vdW-DF-cx predicts that β-gallium monoselenide has a net moment of 0.00 μB/atom.